Crystal & System & Method & Remark & Change in adsorption energy relative to the clean surface (positive = weaker binding) [eV] \\
\hline
SiHI$_2$ on Si-terminated MnP-type RhSi(011) (cell axes b < a < c) pre-covered with 8.8 Cl/nm² & slab cell with a surface area of 1.58 nm² & r2SCAN+rVV10//rev-vdW-DF2 & the same calculation in rev-vdW-DF2 missed its lab check on clean surfaces; an adsorbed state may be short-lived & 0.72 \\
Rh(CH2CHCH2)3 adsorbed on Rh(111) precovered with 3.2 CH2CHCH2 per nm² & 1.57 nm² cell & optB88-vdW//rev-vdW-DF2 & the same calculation in rev-vdW-DF2 missed its lab check on clean surfaces; it may split as it lands; it binds differently on the clean surface & 1.17 \\
Si$_3$H$_8$ adsorbed on the CO-precovered (8.6 nm⁻²), Ni/Si-terminated NiSi(111) surface & slab cell with a surface area of 1.16 nm² & optB88-vdW//rev-vdW-DF2 & the same calculation in rev-vdW-DF2 missed its lab check on clean surfaces; the surface itself rearranges; an adsorbed state may be short-lived & 0.05 \\
Si2H6 adsorbed on Si-terminated IrSi(011) (axes b < a < c) precovered with 7.6 Si per nm² & 1.57 nm² cell & optB88-vdW//rev-vdW-DF2 & the same calculation in rev-vdW-DF2 missed its lab check on clean surfaces; an adsorbed state may be short-lived; it may split as it lands; it binds differently on the clean surface & -0.04 \\
MoO2F2 adsorbed on Mo(110) precovered with 14.3 Zn per nm² & 1.12 nm² cell & r2SCAN+rVV10//rev-vdW-DF2 & the same calculation in rev-vdW-DF2 missed its lab check on clean surfaces; it may split as it lands & 2.87 \\
Ni(CH2CHCH2)Cp adsorbed on Ni-terminated δ-Ni2Si(100) (axes b < a < c) precovered with 7.6 H per nm² & slab cell with a surface area of 1.05 nm² & optB88-vdW//rev-vdW-DF2 & the same calculation in rev-vdW-DF2 missed its lab check on clean surfaces; it binds differently on the clean surface & 1.32 \\
CH$_3$O adsorbed on Ru(0001) precovered with 3.1 Me-amd per nm² & 1.59 nm² cell, Me-amd: N,N'-dimethylacetamidinate & r2SCAN+rVV10//rev-vdW-DF2 & the same calculation in rev-vdW-DF2 missed its lab check on clean surfaces; the clean surface's cell may differ in width & 0.64 \\
Al(C2H5)3 adsorbed on Al-terminated γ-TiAl(110) precovered with 2.9 CH3CH(CH3)O per nm² & 1.37 nm² cell & rev-vdW-DF2 & this method missed its lab check on clean surfaces; it may split as it lands; an adsorbed state may be short-lived; it binds differently on the clean surface & 0.13 \\
adsorbed C$_2$H$_5$ on Ir(111) (cyclopentadienyl precoverage 1.9 nm⁻²) & slab cell with a surface area of 1.61 nm² & RPBE//rev-vdW-DF2 & the same calculation in rev-vdW-DF2 missed its lab check on clean surfaces; the layer has a lower arrangement that the search missed; the clean surface's cell may differ in width & 0.10 \\
Al(CH$_3$)$_2$Cl adsorbed on the CH$_3$-precovered (6.6 nm⁻²), Al/Co-terminated CoAl(110) surface & slab cell with a surface area of 0.91 nm² & r2SCAN+rVV10//rev-vdW-DF2 & the same calculation in rev-vdW-DF2 missed its lab check on clean surfaces; the layer rearranges into a higher form than its reference, and a lower one may exist; an adsorbed state may be short-lived; it may split as it lands; the slab's lower magnetic state isn't used & 0.87 \\
Al(C$_2$H$_5$)$_3$ adsorbed on the C$_2$H$_5$-precovered (3.9 nm⁻²), Al/Ir-terminated IrAl(110) surface & slab cell with a surface area of 1.02 nm² & rev-vdW-DF2 & this method missed its lab check on clean surfaces; an adsorbed state may be short-lived; it may split as it lands; a bond is so stretched that an adsorbate may be little more than its pieces & 1.02 \\
SiH$_3$SiH$_2$SiH$_2$* on Co/Si-terminated CoSi(100) with 1.9 EtCp/nm² & slab cell with a surface area of 1.56 nm² & rev-vdW-DF2 & this method missed its lab check on clean surfaces; an adsorbate has partly split; an adsorbed state may be short-lived; the clean surface was searched harder than the layer; the clean surface's cell may differ in width & 0.31 \\
AlI$_3$ adsorbed on the Al-terminated (110) face of Al$_3$Ta after preadsorption of 8.6 CH$_3$O species per nm² & slab cell with a surface area of 1.4 nm² & optB88-vdW//rev-vdW-DF2 & the same calculation in rev-vdW-DF2 missed its lab check on clean surfaces; an adsorbed state may be short-lived; the layer has a lower arrangement that the search missed; it binds differently on the clean surface & 1.81 \\
CH3 adsorbed on Al/Sc-terminated Al3Sc(111) precovered with 2.5 acac per nm² & 2.03 nm² cell, acac: acetylacetonate & RPBE//rev-vdW-DF2 & the same calculation in rev-vdW-DF2 missed its lab check on clean surfaces; the clean surface's cell may differ in width & 0.34 \\
Ru(CO)$_4$* on CsCl-structured RuSi(110), Ru/Si-terminated, precovered with 5.1 Cl nm⁻² & slab cell with a surface area of 0.97 nm² & rev-vdW-DF2 & this method missed its lab check on clean surfaces; the layer rearranges into a higher form than its reference, and a lower one may exist; it may split as it lands & 0.24 \\
SiH2Cl adsorbed on Si-terminated tetragonal MoSi2(112) precovered with 16.9 F per nm² & 1.24 nm² cell & r2SCAN+rVV10//rev-vdW-DF2 & the same calculation in rev-vdW-DF2 missed its lab check on clean surfaces; the surface itself rearranges; the layer rearranges into a higher form than its reference, and a lower one may exist; an adsorbed state may be short-lived; the layer has a lower arrangement that the search missed; may include a further rebuilding of the surface & 1.65 \\